According to r2SCAN meta-GGA, a Ga atom (bonded to 4 O; 3.00 Å from the defect) at an O vacancy holding two H (charge 0; as two H on metals; the missing O was bonded to 2 Ga and 1 Zn; nearest metals Ga at 1.8 Å, Ga at 2.1 Å, Zn at 2.1 Å, Ga at 3.5 Å and Zn at 3.7 Å) in amorphous ternary oxide containing gallium and zinc in a mole ratio of 1 to 1 (remark: not checked against measurements; a learned potential made the glass; with the core hole its sign may differ) has an initial-state contribution to the Ga 1s binding energy shift from the average over Ga atoms in the defect-free film of -0.09 eV and a Ga 1s binding energy shift without final-state effects, relative to the same atom in the absence of the defect of 0.06 eV.

According to r2SCAN meta-GGA, a Ga atom (bonded to 4 O; 3.03 Å from the defect) at an O vacancy holding two H (charge +2; as one H on metal and a hydroxyl; the missing O was bonded to 1 In and 2 Ga; nearest metals Ga at 1.8 Å, Ga at 1.9 Å, In at 2.3 Å, Ga at 3.1 Å and Ga at 3.3 Å) in amorphous ternary oxide containing indium and gallium in a mole ratio of 1 to 5 (remark: not checked against measurements; a learned potential made the glass; without the cell's charged background, about 0.2 eV higher per unit of positive charge; with the core hole its sign may differ) has an initial-state contribution to the Ga 1s binding energy shift from the average over Ga atoms in the defect-free film of 0.13 eV and a Ga 1s binding energy shift without final-state effects, relative to the same atom in the absence of the defect of 0.17 eV.